amorphous In-Zn oxide (In:Zn = 1:1), In atom (with a share of the trapped electrons; neighbours O at 2.21, 2.27, 2.36 and 2.41 Å; nearest metal Zn at 2.82 Å; 1.48 Å from the defect) at an O vacancy (charge 0; the missing O was bonded to 1 In and 3 Zn; nearest metals In at 1.5 Å, Zn at 1.7 Å, Zn at 2.4 Å, Zn at 2.4 Å and In at 3.4 Å) | r²SCAN (remark: such values missed their lab check, which had only other elements; a learned potential made the glass) | ¹¹⁵In NQCC (C_Q) -199 MHz | η$_Q$ 0.37
a-InGaO (In:Ga = 1:1), In atom (bonded to 6 O at 2.06 to 2.30 Å), melt-quench model no. 3, without defects | r²SCAN (remark: such values missed their lab check, which had only other elements; a learned potential made the glass) | ¹¹⁵In NQCC (C_Q) -272 MHz | η$_Q$ 0.14